Calculated properties

At the WC level, tetragonal SnSbO2I (I4mm, no. 107) (remark: doubtful) shows an orientationally averaged effective hole mass (harmonic average) of 0.913 m_0. At the HISS level, rhombohedral CsRbK2BeAs2 (R3m, no. 160) shows an orientationally averaged effective hole mass (harmonic average) of 1.496 m_0, a Hill shear modulus of 4.74 GPa, an aggregate Young's modulus Y (VRH) of 12.91 GPa, a highest zone-center phonon frequency of the computed cell of 800.9 cm⁻¹, a mixing enthalpy with respect to R-3m Cs2K2BeAs2 and R-3m Rb2K2BeAs2 of 3.519 meV per atom and a Hill-averaged Poisson ratio of 0.362. At the vdW-DF3-opt1 level, MgAg2TiS4 (I-42m) shows an orientationally averaged effective hole mass (harmonic average) of 2.138 m_0. At the PBEsol level, orthorhombic ZnSiSb2 (Pna21, no. 33) shows an orientationally averaged effective hole mass (harmonic average) of 0.115 m_0, a Hill shear modulus of 31.88 GPa, an aggregate Young's modulus Y (VRH) of 80.48 GPa, a Hill-averaged Poisson ratio of 0.262 and a vL (polycrystal) of 4.372 km s⁻¹.